Calculated properties

| Compound | Case | Functional | Remark | A_iso(⁷⁷Se) [MHz] | ⁷⁷Se dipolar hyperfine constant T (A∥ = A_iso + 2T) [MHz] |
|---|---|---|---|---|---|
| 4H-SiC | Se on the C site (SeC), 4H polytype, charge +1, spin 1/2, on the hexagonal site of C, about Cs symmetry, nucleus: Se with 4 Si at 2.24 to 2.35 Å, part of the defect, 2.35 Å from the atom with the most spin | HSE06 hybrid DFT | the isotropic part lacks core polarization; in a test radical the isotropic part was over 25% off the all-electron value | 285 | 6.69 |